Calculated properties

We ran HISS + one-dimensional multiphonon theory with HSE06 coupling on the H(i) defect in 3C-SiC (spin state with total moment 1 μB for defect charge 0 and 0 μB for defect charge -1, metastable form of the defect at charge 0) (remark: one charge is never the lowest (negative U); from an extrapolated curve; other routes probably dominate; such values missed their lab check badly, and real capture can be far faster) and found that its σp(T = 300 K) for direct multiphonon capture of a hole at a defect of charge -1 is 2.2e-21 cm².

We ran r2SCAN + one-dimensional multiphonon theory with HSE06 coupling on the O(i) defect in polar orthorhombic HfO2 [Pca21, No. 29] (total magnetic moment 1 μB for q = -1 and 0 μB for q = -2) (remark: one charge is never the lowest (negative U); such values missed their lab check badly, and real capture can be far faster) and found that its direct NMP electron capture cross section, 300 K, charge state -1 is 1.3e-24 cm².

We ran r2SCAN + one-dimensional multiphonon theory with HSE06 coupling on C on O's site next to a vacancy of O in beta-Ga2O3 [C2/m] (on the O site with 3 Ga neighbours at a mean 1.91 Å and the O site with 4 Ga neighbours at a mean 2.01 Å, net spin 0 μB at charge 0 and 1 μB at charge -1) (remark: one charge is never the lowest (negative U); one vibration describes it poorly; the host also self-traps holes; other routes probably dominate; such values missed their lab check badly, and real capture can be far faster) and found that its σp(T = 300 K) for direct multiphonon capture of a hole at a defect of charge -1 is 5.2e-22 cm².

We ran HSE06 + one-dimensional multiphonon theory on Ca on Ga's site next to a vacancy of Ga in wurtzite GaN [P63mc] (net spin 0 μB at charge 0 and 1 μB at charge -1) (remark: from an extrapolated curve; other routes probably dominate; such values missed their lab check badly, and real capture can be far faster) and found that its σp(T = 300 K) for direct multiphonon capture of a hole at a defect of charge -1 is 2.6e-16 cm², its σp(T = 150 K) for direct multiphonon capture of a hole at a defect of charge -1 is 2.1e-16 cm², its σp(T = 450 K) for direct multiphonon capture of a hole at a defect of charge -1 is 3.8e-16 cm², its hole capture coefficient Cp at 300 K by direct multiphonon capture, initial charge state -1 is 2.6e-09 cm³/s and its thermal activation energy of σp near 300 K, hole capture by the defect in charge state -1 is 0.02 eV.

We ran HSE06 + one-dimensional multiphonon theory on Al on Si's site next to Ga on Si's site in diamond cubic Si [Fd-3m] (net spin 0 μB at charge 0 and 1 μB at charge -1) (remark: from an extrapolated curve; other routes probably dominate; such values missed their lab check badly, and real capture can be far faster) and found that its σp(T = 300 K) for direct multiphonon capture of a hole at a defect of charge -1 is 6.4e-15 cm², its σp(T = 150 K) for direct multiphonon capture of a hole at a defect of charge -1 is 3.6e-15 cm², its σp(T = 450 K) for direct multiphonon capture of a hole at a defect of charge -1 is 1.1e-14 cm², its hole capture coefficient Cp at 300 K by direct multiphonon capture, initial charge state -1 is 1e-07 cm³/s and its thermal activation energy of σp near 300 K, hole capture by the defect in charge state -1 is 0.03 eV.

When the Ir(Zr) defect in m-ZrO2 (total magnetic moment 2 μB for q = +1 and 1 μB for q = 0) is calculated with HSE06 + one-dimensional multiphonon theory (remark: the spin is unsure; the host also self-traps holes; from an extrapolated curve; depends on where the coupling is taken; such values missed their lab check badly, and real capture can be far faster), the σp(T = 300 K) for direct multiphonon capture of a hole at a defect of charge 0 is 3.3e-18 cm², the σp(T = 150 K) for direct multiphonon capture of a hole at a defect of charge 0 is 2e-18 cm², the σp(T = 450 K) for direct multiphonon capture of a hole at a defect of charge 0 is 6.8e-18 cm², the hole capture coefficient Cp at 300 K by direct multiphonon capture, initial charge state 0 is 2.1e-11 cm³/s and the thermal activation energy of σp near 300 K, hole capture by the defect in charge state 0 is 0.04 eV.

When the (Si(N)–H(i)) defect complex in β-Si3N4 (N site surrounded by 3 Si atoms averaging 1.73 Å away, m_tot(q = +2) = 0 μB, m_tot(q = +1) = 1 μB, q = +1 not in its ground-state configuration) is calculated with r2SCAN + one-dimensional multiphonon theory with HSE06 coupling (remark: one charge is never the lowest (negative U); the pair isn't bound at some charges; such values missed their lab check badly, and real capture can be far faster), the σp(T = 300 K) for direct multiphonon capture of a hole at a defect of charge +1 is 3.2e-20 cm².

When interstitial O in wurtzite ZnO [P63mc] (net spin 1 μB at charge +1 and 0 μB at charge 0) is calculated with HISS + one-dimensional multiphonon theory with HSE06 coupling (remark: such values missed their lab check badly, and real capture can be far faster), the σp(T = 300 K) for direct multiphonon capture of a hole at a defect of charge 0 is 7.3e-16 cm².

When the Ta(In) defect in ZB InP (total magnetic moment 0 μB for q = +2 and 1 μB for q = +1) is calculated with r2SCAN + one-dimensional multiphonon theory with HSE06 coupling (remark: other routes probably dominate; such values missed their lab check badly, and real capture can be far faster), the σp(T = 300 K) for direct multiphonon capture of a hole at a defect of charge +1 is 3.6e-21 cm².

We ran r2SCAN + one-dimensional multiphonon theory with HSE06 coupling on Au on Ga's site in zinc-blende GaAs [F-43m] (net spin 2 μB at charge 0 and 1 μB at charge -1) (remark: the spin is unsure; from an extrapolated curve; other routes probably dominate; such values missed their lab check badly, and real capture can be far faster) and found that its σp(T = 300 K) for direct multiphonon capture of a hole at a defect of charge -1 is 1.1e-15 cm².

We ran DD-r2SCAN + one-dimensional multiphonon theory with HSE06 coupling on the Pd(Sn) defect in tetragonal rutile SnO2 (total magnetic moment 1 μB for q = +1 and 0 μB for q = 0) (remark: the carrier changes its orbital on the way; from an extrapolated curve; other routes probably dominate; depends on where the coupling is taken; such values missed their lab check badly, and real capture can be far faster) and found that its σp(T = 300 K) for direct multiphonon capture of a hole at a defect of charge 0 is 2.7e-17 cm².

We ran DD-r2SCAN + one-dimensional multiphonon theory with HSE06 coupling on interstitial Al in α-Al2O3 [R-3c] (net spin 1 μB at charge +2 and 0 μB at charge +1) (remark: one charge is never the lowest (negative U); from an extrapolated curve; near or past the s-wave limit, so it only shows fast capture; such values missed their lab check badly, and real capture can be far faster) and found that its direct NMP electron capture cross section, 300 K, charge state +2 is 6.3e-13 cm².

We ran HISS + one-dimensional multiphonon theory with HSE06 coupling on the (Li(Zn)–N(O)) defect complex in InGaZnO4 [P2/m, No. 10] (cation-ordered structure, O site coordinated by 2 Ga + 2 Zn, average distance 1.99 Å, total magnetic moment 1 μB for q = +3 and 2 μB for q = +2, metastable configuration for q = +2) (remark: one charge is never the lowest (negative U); from an extrapolated curve; near or past the s-wave limit, so it only shows fast capture; such values missed their lab check badly, and real capture can be far faster) and found that its direct NMP electron capture cross section, 300 K, charge state +3 is 1.7e-12 cm².

We ran DD-r2SCAN + one-dimensional multiphonon theory with HSE06 coupling on the Se(Zn) defect in zinc-blende ZnSe (total magnetic moment 0 μB for q = +2 and 1 μB for q = +1) (remark: a lower electronic state was found; the carrier changes its orbital on the way; such values missed their lab check badly, and real capture can be far faster) and found that its σp(T = 300 K) for direct multiphonon capture of a hole at a defect of charge +1 is 5.8e-19 cm².

We ran HSE06 + one-dimensional multiphonon theory on Mn on Y's site in cubic Y2O3 [Ia-3] (on the Y site with 6 O neighbours at a mean 2.28 Å, net spin 4 μB at charge 0 and 5 μB at charge -1) (remark: the carrier changes its orbital on the way; the host also self-traps holes; from an extrapolated curve; other routes probably dominate; such values missed their lab check badly, and real capture can be far faster) and found that its σp(T = 300 K) for direct multiphonon capture of a hole at a defect of charge -1 is 4.9e-17 cm², its σp(T = 150 K) for direct multiphonon capture of a hole at a defect of charge -1 is 2.5e-17 cm², its σp(T = 450 K) for direct multiphonon capture of a hole at a defect of charge -1 is 8.5e-17 cm², its hole capture coefficient Cp at 300 K by direct multiphonon capture, initial charge state -1 is 3.4e-10 cm³/s and its thermal activation energy of σp near 300 K, hole capture by the defect in charge state -1 is 0.04 eV.

We ran HSE06 + one-dimensional multiphonon theory on the Tc(Ti) defect in tetragonal SrTiO3 (total magnetic moment 0 μB for q = +3 and 1 μB for q = +2) (remark: the carrier changes its orbital on the way; depends on the cell's size; may include a distortion of the host itself; other routes probably dominate; such values missed their lab check badly, and real capture can be far faster) and found that its σp(T = 300 K) for direct multiphonon capture of a hole at a defect of charge +2 is 2e-17 cm², its σp(T = 150 K) for direct multiphonon capture of a hole at a defect of charge +2 is 2.1e-17 cm², its σp(T = 450 K) for direct multiphonon capture of a hole at a defect of charge +2 is 1.9e-17 cm², its hole capture coefficient Cp at 300 K by direct multiphonon capture, initial charge state +2 is 1.3e-10 cm³/s and its thermal activation energy of σp near 300 K, hole capture by the defect in charge state +2 is 0.00 eV.